With r²SCAN, we obtain for Mn on Ge's site at the 90° Shockley partial in germanium in Fd$\bar{3}$m, #227 (Burgers vector 1/6⟨112⟩, line along ⟨110⟩, glide plane (111), core structure: glide set, with the double-period reconstruction, one defect per 16.1 Å of line) a distance from Mn to its nearest atom (in the bulk, charge -2) of 2.44 Å, a Löwdin charge of Mn (in the bulk, charge -2) of 1.01 e and a Hirshfeld moment of Mn (in the bulk, charge -2) of 4.19 μB.

With r²SCAN, we obtain for Mn on Ga's site at the As core of the perfect 60° dislocation in GaAs in F-43m (Burgers vector 1/2⟨110⟩, line along ⟨110⟩, glide plane (111), core structure: glide set, with a 5/7 ring and a single period, one defect per 16.0 Å of line) a distance from Mn to its nearest atom (in the bulk, charge -1) of 2.49 Å, a Löwdin charge of Mn (in the bulk, charge -1) of 1.06 e and a Hirshfeld moment of Mn (in the bulk, charge -1) of 4.35 μB.

With GGA-PBEsol, we obtain for Mn on Au's site at the 1/2⟨110⟩ edge dislocation in gold in Fm$\bar{3}$m, #225 (b = 1/2⟨110⟩, ξ ∥ ⟨112⟩, (111) glide plane, defect repeated periodically every 10.0 Å along the line) a distance from Mn to its nearest atom (in the bulk) of 2.85 Å, a Löwdin charge of Mn (in the bulk) of 0.52 e and a Hirshfeld moment of Mn (in the bulk) of 3.99 μB.

With r²SCAN, we obtain for Mn on In's site at the P core of the Lomer edge dislocation in indium monophosphide in F$\bar{4}$3m, #216 (Burgers vector 1/2⟨110⟩, line along ⟨110⟩, glide plane (001), core structure: 5/7 ring, one defect per 16.7 Å of line) (remark: the crystal between the cell's cores is strongly sheared) a distance from Mn to its nearest atom (in the bulk, charge -1) of 2.46 Å, a Löwdin charge of Mn (in the bulk, charge -1) of 1.09 e and a Hirshfeld moment of Mn (in the bulk, charge -1) of 4.35 μB.